When Au3 Rb1 S2 (C2/m) is calculated with DFT-PBE, the mean electron effective mass is 0.37 electron masses. When Si1 Te1 Zn3 (Pmmm) is calculated with MACE-MPA-0 (machine-learned potential) (remark: doubtful: it relaxed to a cell whose proportions differ from the given one's by over 8%; without LO-TO splitting), the highest zone-center phonon frequency is 347 cm⁻¹. When Pd1 S1 Se1 (P21/c) (-1.6% biaxial strain parallel to (010)) is calculated with DFT-PBEsol (remark: doubtful: the gap is so narrow that the bands may be inverted), the mean electron effective mass is 0.43 electron masses. When Mo1 Se1 Te3 W1 (P3m1) is calculated with HSE06@PBE, the theoretical band gap is 1.06 eV.